Calculated properties

- monoclinic HfO2 (space group No. 14), F–S complex (F_O–S_O), O site (3 × Hf, 2.04–2.14 Å), q = -1: r2SCAN (remark: such values missed their lab check, which had only other elements; the frozen core may make Hf's shifts 10 to 20% too large) ΔE_B(Hf 4f) w.r.t. perfect bulk (initial-state approx., 1 atom, 1.8 Å from defect center) -0.73 eV, initial-state Hf 4f BE shift vs. pristine bulk (one atom at 2.9 Å from the defect center, lower-valued of 2 distinct environments there) -0.33 eV, initial-state Hf 4f core-level binding energy shift relative to the pristine crystal for an atom 2.9 Å from the defect center (higher value of 2 inequivalent site types at that distance) 0.21 eV, ΔE_B(Hf 4f) w.r.t. perfect bulk (initial-state approx., 1 atom, 3.1 Å from defect center) -0.25 eV, initial-state Hf 4f BE shift vs. pristine bulk (one atom at 3.2 Å from the defect center, lower-valued of 2 distinct environments there) -0.15 eV, initial-state Hf 4f core-level binding energy shift relative to the pristine crystal for an atom 3.2 Å from the defect center (higher value of 2 inequivalent site types at that distance) 0.18 eV